SevenNet-l3i5 (machine-learned potential) run on B1 AlN, O on the N site (O(N)), on 1 of 16 sublattice sites finished: substitution energy E_sub = -0.88 eV
DFT (r2SCAN) run on TiGeSi [F222, orthorhombic], As on the Si site (As(Si)), on 1 of 12 sublattice sites finished: substitution energy E_sub = -0.18 eV
DFT-PBE run on Au4In7Sn [P-43m, cubic], Mg on the In site (Mg(In)) (site 1 of 3), on 1 of 14 sublattice sites (remark: doubtful) finished: substitution energy E_sub = -0.52 eV
vdW-DF2 run on HfSTe [P-6m2], Se substituting for S, 1 in 8 (remark: doubtful: it includes the strain energy of another functional's geometry) finished: substitution energy E_sub = 0.49 eV
rev-vdW-DF2 run on GeSb2Se2Te2 [R3m, rhombohedral], Ga on the Ge site (Ga(Ge)), on 1 of 4 sublattice sites finished: substitution energy E_sub = -0.13 eV
DFT-PBEsol run on Li2TaNbO6 [R3, rhombohedral], Mo on the Ta site (Mo(Ta)), on 1 of 4 sublattice sites finished: substitution energy E_sub = 3.85 eV
DFT (LDA) run on MoO3-II, H on the O site (H(O)) (site 2 of 3), on 1 of 24 sublattice sites (remark: doubtful: it includes the strain energy of another functional's geometry) finished: substitution energy E_sub = 3.04 eV
DFT-PBE run on TiSi [Cmmm, orthorhombic], Zr on the Ti site (Zr(Ti)), on 1 of 16 sublattice sites (remark: doubtful: it includes the strain energy of another functional's geometry) finished: substitution energy E_sub = 0.09 eV